At the r2SCAN+rVV10 level, La3Sb5V (No. 193) shows a net spin moment of 0.20 μB/atom. According to r2SCAN+rVV10, RuTe2Zr6 (No. 189) has a V/N of 21.5 Å^3/atom. At the r2SCAN+rVV10 level, Mg2BeCl6 (C2) shows an E_form of -2.00 eV/atom. At the r2SCAN+rVV10 level, In5PdPr (No. 123) shows a V/N of 23.9 Å^3/atom.